Calculated properties

2D Ga2S3 monolayer of the α-In2Se3 structure type, at +4% biaxial strain, in a form that is polar, but stacked as AbBaC, on the polar form's lattice; DFT-r2SCAN (remark: not checked against measurements); total energy minus that of the polar structure 3.21 meV per 5-atom cell
In2Se3 monolayer (α-In2Se3 type), at +4% biaxial strain, in a form with sixfold metals and the middle anion moved towards a lower metal, on the polar form's lattice; DFT (LDA) (remark: not checked against measurements); total energy minus that of the polar structure 80.71 meV per 5-atom cell
2D In2S3 monolayer of the α-In2Se3 structure type, in a form with sixfold metals and the middle anion centred (AbCaB), on the polar form's lattice; r2SCAN+rVV10 (remark: not checked against measurements); total energy minus that of the polar structure 16.70 meV per 5-atom cell